Calculated properties

formula  symmetry  functional  computed smallest direct gap [eV]
ordered GaSe0.5S0.5  P3m1  DFT (LDA)  0.896
scandium gallium aluminum oxide (Sc2GaAlO6)  R3  HSEsol  6.417